Calculated properties

With r2SCAN+rVV10, we obtain for monoclinic Pb2Se6Sn3 in C2/m a maximum ρλ over the transport axes of 200 ×10⁻¹⁶ Ω m².
With DFT (r2SCAN), we obtain for tetragonal Ir4La2P3Zn in P-4m2 a G-modulus of 70.5 GPa, a modulus of elasticity of 187 GPa, a Poisson's ratio (μ) of 0.33, a volumetric mass density of 11.7 g/cm³, a bulk modulus (K) of 181 GPa and an A^U of 0.13.
Calculations on trigonal AgBr6MnNa in P312 with r2SCAN+U+rVV10 yield a volume of 28.1 A^3/atom.
Calculations on tetragonal LaMg2RhSr in P4/mmm with DFT (r2SCAN) yield an interband imaginary permittivity ε″ at 3 eV of 10 and an interband imaginary permittivity ε″ at 5 eV of 4.6.
With DFT (r2SCAN), we obtain for monoclinic AmO6Sr2Ta in P21/c an on-site magnetic moment m_Am of 5.36 μB.
Calculations on cubic perovskite O3PaRb with r2SCAN shifted to the HSE06 gap + spin-orbit coupling yield a n∞ of 1.93, an ε_inf of 3.74, a real part of the complex refractive index at 589 nm of 1.97, an Abbe number of 37, a direct absorption onset at α = 1 μm⁻¹ of 5.23 eV and a theoretical absorption threshold measured from the band-gap energy of 0.93 eV.
With DFT (r2SCAN), we obtain for rhombohedral Al2Au2CaMg2 in R-3m a reflectance at 450 nm of 47 %, a reflectance at 550 nm of 38 %, a reflectance at 633 nm of 61 % and a reflectance at 650 nm of 63 %.
Calculations on tetragonal AuMnPdZn in I-4m2 with DFT (r2SCAN) yield a ⟨q_Bader⟩(Mn) of 0.96 e, a ⟨q_Bader⟩(Pd) of -0.57 e, a ⟨q_Bader⟩(Au) of -0.88 e and a ⟨q_Bader⟩(Zn) of 0.49 e.
Calculations on Sr2RhPuO6 in P21/c with r2SCAN+U yield a number of electrons in occupied 2p states per O atom of 4.9 and an O 2p-band center vs. VBM (occupied states) of -3.52 eV.
With DFT (r2SCAN), we obtain for tetragonal Ga3Ru4Ta in I4/mmm a reflectance at 450 nm of 49 %, a reflectance at 550 nm of 43 %, a reflectance at 633 nm of 45 % and a reflectance at 650 nm of 45 %.
Calculations on monoclinic HO4RbS in P21/c with hybrid DFT (HSE06) yield a theoretical energy band gap of 7.39 eV.
Calculations on trigonal As2PSc3 in P-3m1 with DFT (r2SCAN) yield a Sc-3d N(EF) per eV per Sc atom of 0.13, an As-4s N(EF) per eV per As atom of 0.00, an As-4p N(EF) per eV per As atom of 0.085 and a P-3p N(EF) per eV per P atom of 0.065.